{"formula": "bare (110)-oriented tungsten surface", "case": "surface W atom (bonded to 10 W, and to N and Zr of the adsorbate; 0.1 Å above the adsorbate-free surface's top heavy atom) beside intact adsorbed ZrCp(NMe2)3, coverage 0.88 per nm²", "xc": "r2SCAN+rVV10", "remark": "partly dissociated, with a bond stretched by over 18%", "min. W-W bond distance [Å]": 2.71, "longest W-W bond distance [Å]": 3.29, "interatomic distance of the W-N bond (substrate to adsorbate) [Å]": 2.37, "interatomic distance of the W-Zr bond (substrate to adsorbate) [Å]": 2.96}